DFT results

| compound | space group | case | functional | remark | ΔEf [eV atom⁻¹] |
|---|---|---|---|---|---|
| Hg5BeS3Se3 | P3m1 | - | PET-MAD-S 1.6 (machine-learned potential) | - | -0.31 |
| ScInCS | P2/m | - | DFT (PBEsol) | - | -0.49 |
| Zr4GaSiC2 | P-6m2 | - | DFT (PBEsol) | - | -0.83 |
| Ru2Rh4CoCu | C222, No. 21 | - | MACE-MPA-0 (machine-learned potential) | - | 0.12 |
| FeNiB2 | Amm2, No. 38 | - | SevenNet-0 (machine-learned potential) | - | -0.31 |
| VCuAl | P4/nmm, No. 129 | - | DFT (PBEsol) | - | -0.20 |
| Y8CoAg2 | C2/m | - | MACE-MPA-0 (machine-learned potential) | - | -0.13 |
| Sc2InTe | R3m, No. 160 | - | HSE06 hybrid DFT | doubtful: it includes the strain energy of another functional's geometry | -0.73 |
| RhAgPtAl5 | P3m1, No. 156 | - | r2SCAN meta-GGA | - | -0.55 |
| CuAl3As2Se2 | P-4m2, No. 115 | - | SCAN+rVV10 | - | -0.64 |
| PbInAlF6 | P312, No. 149 | - | r2SCAN meta-GGA | - | -2.92 |
| InY2Pd3 | P4/mmm, No. 123 | - | DFT-LDA | - | -0.78 |
| In3BN2Sb2 | Pm | - | rVV10 | - | 0.04 |
| CaSiBr6 | R-3, No. 148 | - | r2SCAN meta-GGA | - | -1.33 |
| La3Au2Si4 | C2/m, No. 12 | - | HSE06 hybrid DFT | - | -0.91 |
| V2MoO8 | Cmm2, No. 35 | - | DFT (PBEsol) | - | -2.20 |
| Ni2AuCuSn4 | P-3m1, No. 164 | - | HSE06 hybrid DFT | - | -0.20 |
| NpNi2Ge2 | I4/mmm, No. 139 | - | DFT-LDA | doubtful: it includes the strain energy of another functional's geometry | -0.25 |
| NbW2Se2Te4 | P3m1, No. 156 | - | r2SCAN meta-GGA | doubtful: it includes the strain energy of another functional's geometry | -0.38 |
| RbTlP | C2/m, No. 12 | - | DFT-LDA | - | -0.28 |
| Ba2CoCuN | P4/mmm, No. 123 | - | DFT (PBEsol) | - | -0.30 |
| BaAg2Ge3 | P6/mmm, No. 191 | - | SevenNet-l3i5 (machine-learned potential) | - | -0.21 |
| La4Fe4AlGa | C2, No. 5 | - | HSE06 hybrid DFT | doubtful | -0.06 |
| InGaAl3Sb5 | R3m, No. 160 | ordered, space group R3m, 7% unlike pairs | PET-MAD-S 1.6 (machine-learned potential) | - | -0.24 |